Computed values

At the r2SCAN+rVV10 level, ZrNI (2L) shows a W<sub>sep</sub> of 0.246 J/m2, an interfacial shear stiffness of 14.1 GPa/nm and an interlayer gap between outermost atomic planes of 3.172 Å.

At the r2SCAN+rVV10 level, WSi<sub>2</sub>(001) [I4/mmm]/ScPt(110) [Pm-3m] shows an ideal work of separation of 3.52 J/m2, a shortest interatomic distance across the interface of 2.39 Å and a Φ(WSi<sub>2</sub>) − Φ(ScPt) of 0.97 eV.